Simulation summary

the reaction CH3CH(CH3)OH* → CH3C(CH3)OH* + H* on Mo(110) precovered with 4.5 N(CH3)2 per nm², 1.12 nm² cell by rev-vdW-DF2 (remark: this method missed its lab check on clean surfaces' barriers; the layer rearranges into a higher form than its reference, and a lower one may exist) => activation barrier from the adsorbed reactant 1.79 eV, energy of the transition state relative to the gas-phase reactant 1.46 eV
the reaction Ni(iPr-amd)2* → Ni(CH3CH(CH2)NC(CH3)NCH(CH3)CH3)(iPr-amd)* + H* on Ni/Si-terminated NiSi(010) (axes b < a < c), iPr-amd: N,N'-diisopropylacetamidinate by optB88-vdW//rev-vdW-DF2 (remark: the same calculation in rev-vdW-DF2 missed its lab check; the surface itself rearranges) => activation barrier from the adsorbed reactant 1.22 eV, energy of the transition state relative to the gas-phase reactant -2.58 eV
reaction Ru(Me-amd)2(CO)2* → Ru(Me-amd)(CO)2* + Me-amd* on Ru(10-15) precovered with 5.9 CH3 per nm², 1.69 nm² cell, Me-amd: N,N'-dimethylacetamidinate by r²SCAN+rVV10//rev-vdW-DF2 (remark: the same calculation in rev-vdW-DF2 missed its lab check on clean surfaces' barriers; the layer rearranges into a higher form than its reference, and a lower one may exist; the search may have missed a lower arrangement of the layer) => activation barrier from the adsorbed reactant 0.10 eV, energy of the transition state relative to the gas-phase reactant -2.56 eV, energy of the transition state less that on the clean surface, both relative to the gas 3.76 eV
surface reaction CHCCCH_ads → CHCCC_ads + H_ads on RuAl(110), Al/Ru termination by RPBE//rev-vdW-DF2 => activation barrier from the adsorbed reactant 0.92 eV, energy of the transition state relative to the gas-phase reactant -2.05 eV